* Ba4Zn4N (No. 139): r2SCAN formation energy -0.3 eV per atom
* SrCu2BS4 (No. 121): r2SCAN formation energy -0.9 eV per atom
* Tl3Bi2SbTe6 (No. 12): r2SCAN+rVV10 formation energy -0.3 eV per atom
* HfRuGa2 (No. 11): r2SCAN formation energy -0.5 eV per atom
* LiSrLa3FeO8 (No. 38): r2SCAN+U formation energy -3.1 eV per atom
* LaYI5 (No. 11): r2SCAN+rVV10 formation energy -1.6 eV per atom
* Y3Co2 (No. 58): r2SCAN formation energy 0.0 eV per atom
* Fr3MnBr5 (No. 140): r2SCAN+U+rVV10 formation energy -1.8 eV per atom